First-principles data

## Zr3Si2, (100) film, about 11 Å thick
r²SCAN results
density of states within about 0.2 eV of the Fermi level: 0.887 states/eV per atom

## rock-salt hafnium nitride, O_N defect, 1 in 16
WC results
remark: doubtful: it includes the strain energy of another functional's geometry
substitution energy: -0.63 eV

## wurtzite aluminum antimonide
SCAN results
calculated band gap: 1.26 eV
measured: AlSb (F-43m): band gap 1.63 eV (300 K, bulk)

## ordered Pb2Si0.5Ge0.5 in P4/mmm, #123
SevenNet-l3i5 (machine-learned potential) results
volume: 30.0 Å³ per atom

## GeSiO4 in C2221
GGA-PBEsol results
calculated band gap: 4.35 eV

## zirconium triselenide (ZrSe3), sheet
GGA-PBEsol results
ionization energy: 5.28 eV

## zinc-blende indium bismuthide (110) surface, 19.4 Å film
PW91 results
remark: doubtful: it includes the strain energy of another functional's geometry
surface energy: 0.30 J/m²

## AlIn2Ga3P6 in Cm, #8
GGA-PBE results
electron effective mass: 0.14 electron masses

## In2Ga3AlSb2As4 in Cm, #8
r²SCAN results
formation energy: -0.35 eV per atom

## ordered In0.5Ga0.5P0.5Sb0.5 (11-20) surface in R3m, #160, 8.6 Å film
PET-OMat-S (machine-learned potential) results
surface energy: 0.23 J/m²

## Pb3GeSe4, sheet
HSE06@PBE results
calculated band gap: 1.71 eV

## PtPdSi in I-4m2, #119
MACE-MPA-0 (machine-learned potential) results
remark: doubtful; without LO-TO splitting
highest zone-center phonon: 296 cm⁻¹